r2SCAN ΔSCF on r2SCAN+rVV10 geometries predicts that a surface N atom (bonded to 2 Si, and to Si of the adsorbate; level with the adsorbate-free surface's top heavy atom) beside reacted SiH4 (split into SiH3 (on N) and H (on Si)) on bare (10-10)-oriented β-Si3N4 surface (0.76 nm⁻² coverage) (remark: its lab check passed, but had no case like this; other products may be lower) has a core-level N 1s binding energy (from the vacuum level of the adsorbate-free surface, calibrated to one measured line) of 403.07 eV, a core-level N 1s binding-energy shift (relative to the substrate's own line) of -0.44 eV, an initial-state part of the N 1s shift (relative to the substrate's own line) of -0.61 eV and a final-state (screening) part of the N 1s shift (relative to the substrate's own line) of 0.17 eV.